DFT results

r²SCAN with half a core hole predicts that an O atom (neighbours Ga at 1.86 Å (which has 4 O), In at 2.25 Å (6 O), In at 2.32 Å (6 O)) in a-InGaZnO$_4$ obtained at a quenching rate of 270 K ps⁻¹ (defect-free, quenched sample 5, rearranged to a lower form, 1 eV broadening, energy scale calibrated to ZnO's measured peak) (remark: such values missed their lab check; a learned potential made the glass) has an oxygen K-edge XAS onset (0.25 Mb cross-section threshold) of 531.58 eV, a centroid energy of the O K-edge absorption spectrum between 528 and 548 eV of 537.86 eV, an E$_{peak}$ (O K-edge XAS, peak 1 of 3) of 533.8 eV, an E$_{peak}$ (O K-edge XAS, 2nd of 3 peaks) of 535.8 eV and an energy of the 3rd of 3 absorption maxima at the oxygen K edge of 539.3 eV.